HSE06 run on beta-Si3N4, (Al_Si + O_i) complex, charge 0, spin 1/2, about C1 symmetry, nucleus: Si with 4 N at 1.71 to 1.81 Å, 2.67 Å from the atom with the most spin finished: Voronoi atomic spin population ρ = 0.009 electrons, integrated s spin density inside the atomic PAW sphere = 0.002 electrons, atomic p spin population ρp (PAW sphere) = 0.006 electrons, d-projected spin magnetization within the atom's PAW sphere = 0.002 electrons
PBEsol on HSE06 geometries run on diamond cubic Si (Fd-3m), C on Si's site next to interstitial C, charge -1, spin 1/2, about C2v symmetry, nucleus: Si with 1 C at 1.85 Å and 3 Si at 2.34 to 2.43 Å, 2.77 Å from the atom with the most spin, mean of 2 alike finished: Voronoi atomic spin population ρ = 0.037 electrons
PBEsol on HSE06 geometries run on GaN, (F_N + Vac_Ga) complex, charge 0, spin 1/2, about C1 symmetry, nucleus: F with 3 Ga at 2.06 to 2.11 Å, part of the defect, 3.62 Å from the atom with the most spin finished: Voronoi atomic spin population ρ = 0.000 electrons
PBEsol on HSE06 geometries run on zinc-blende SiGe (F-43m), interstitial Cu, an ordered alloy, charge 0, spin 1/2, about Td symmetry, nucleus: Ge with 4 Si at 2.40 Å, 4.81 Å from the atom with the most spin, mean of 4 alike (remark: probably depends on the cell's size) finished: Voronoi atomic spin population ρ = 0.002 electrons
DD-PBE0 on HSE06 geometries run on α-quartz SiO2 (P3_221), (B_Si + P_Si) complex, charge -1, spin 1/2, about C1 symmetry, nucleus: Si with 4 O at 1.60 to 1.63 Å, 3.13 Å from the atom with the most spin (remark: this charge is never the stable one) finished: Voronoi atomic spin population ρ = 0.008 electrons
HSE06 run on HfSiO4 (I41/amd), vacancy of Hf next to a vacancy of O, charge -3, spin 1/2, about Cs symmetry, nucleus: Hf with 8 O at 2.11 to 2.26 Å, 3.65 Å from the atom with the most spin finished: Voronoi atomic spin population ρ = 0.012 electrons, integrated s spin density inside the atomic PAW sphere = 0.001 electrons, atomic p spin population ρp (PAW sphere) = 0.001 electrons, d-projected spin magnetization within the atom's PAW sphere = 0.010 electrons
PBEsol on HSE06 geometries run on 4H-SiC (P63mc), F on C's site next to interstitial N, 4H polytype, charge +1, spin 1/2, on the hexagonal site of C, about Cs symmetry, nucleus: F with 1 Si at 1.62 Å, part of the defect, 1.96 Å from the atom with the most spin (remark: a lower, rearranged state exists) finished: Voronoi atomic spin population ρ = 0.084 electrons
r2SCAN on HSE06 geometries run on HfO2 (Pca21), vacancy of Hf, charge -3, spin 1/2, about C1 symmetry, nucleus: Hf with 7 O at 2.00 to 2.27 Å, 2.12 Å from the atom with the most spin (remark: this charge is never the stable one; the electron may be partly the host's own) finished: Voronoi atomic spin population ρ = -0.010 electrons